Computed values

| Formula | System | Functional | Remark | Emission width at 0 K (electron capture at charge +1) [eV] | Emission width at 0 K (hole capture at charge 0) [eV] |
|---|---|---|---|---|---|
| β-silicon nitride | silicon-on-nitrogen antisite defect, 3-coordinate N site, mean N–Si bond length 1.73 Å, spin-only moments 0 μB (charge +1) and 1 μB (charge 0) | HISS | one charge is never the lowest (negative U); such values missed their lab check | 0.51 | 0.44 |